1. bare, unpassivated (100) TiN, surface Ti atom (bonded to 5 N, and to O of the adsorbate; 0.1 Å below the adsorbate-free surface's top heavy atom; one of 2 alike) beside reacted CF3COOH (split into C2F3O2 (on Ti) and H (on N)), surface coverage 0.86 nm⁻²: r2SCAN+rVV10 (remark: other products may be lower) shortest bond length Ti-N 2.02 Å, longest bond length Ti-N 2.26 Å, bond length Ti-O (to the adsorbate) 2.16 Å